## Ba2PtHgN (space group P4/mmm)
HSE06 results
lowest zone-centre optic mode frequency (negative when imaginary): 36.00 cm-1

## CsRbWO4 (space group I-4)
PBEsol results
remark: doubtful
hole eff. mass (directional harmonic avg.): 7.187 m₀

## BaIrSn (space group P4/nmm)
r2SCAN results
volume per atom: 28.7 Å³/atom

## UCd (space group P4/mmm)
PBEsol results
remark: doubtful
ρ: 14.36 g cm⁻³

## ScMnIr4 (space group F-43m)
SevenNet-0 (machine-learned potential) results
remark: not the ground state; without LO-TO splitting
top zone-centre optical mode: 277 cm-1

## Rb2CdGeSe4 (space group I-4)
evGW0@r2SCAN results
E_onset (α = 10 μm⁻¹): 3.829 eV
reflectance at 589 nm: 14.62 %
index of refraction n for 589 nm light: 2.239
Im(ñ) at 589 nm: 0.000
index of refraction n for 193 nm light: 2.255
Im(ñ) at 193 nm: 1.114

## AlAsO4 (space group C2221), -1% biaxial strain in the (001) plane
HSE06+BSE results
EB of the lowest-lying direct exciton: 1.750 eV
refractive index at 589 nm including excitonic effects: 1.627
experiment: unstrained AlAsO4 (trigonal, P3121): refractive index = 1.596 (at 589.6 nm)

## RbFeF6 (space group R-3m), spins 120° spiral
LDA+U results
total magnetic moment per atom: 0.00 μB per atom